tetragonal MnN, +2.4% biaxial strain in the (001) plane, other dimensions held by SCAN => net magnetic moment 0.0 μB/atom
Cd₃FeCu₂O₆ in C2/m by HSE06 => net magnetic moment 0.5 μB/atom
WHfVO₆ in P2 by PBEsol => net magnetic moment 0.1 μB/atom
MnRh₂Ga in Fm-3m, +1.5% uniaxial strain along [001], other dimensions held by BEEF-vdW => net magnetic moment 1.1 μB/atom
K2CrOCl5 in Cm by vdW-DF-cx => net magnetic moment 0.1 μB/atom
VZn₃ in Cmcm by vdW-DF-cx => net magnetic moment 0.2 μB/atom
BaCrF₆ in R-3m, -0.5% biaxial strain in the (0001) plane by r2SCAN+rVV10 => net magnetic moment 0.2 μB/atom
IrWO4 in I41md by TPSS (remark: doubtful: a missing or small moment may come from starting with too little spin, or none) => net magnetic moment 0.0 μB/atom
CaMn₂As₂ in P-3m1, +2% biaxial strain in the (0001) plane by HSE06 (remark: not the ground state) => net magnetic moment 2.0 μB/atom
VWS2Te2 in P3m1 by HSE06 => net magnetic moment 0.2 μB/atom
Cu₂NiSiO₄ in P2/m, +1.6% uniaxial strain along [001], other dimensions held by HSE06 => net magnetic moment 0.2 μB/atom
FeIn₂ in Fmmm, on the lattice of FeSn2 by PBEsol => net magnetic moment 0.0 μB/atom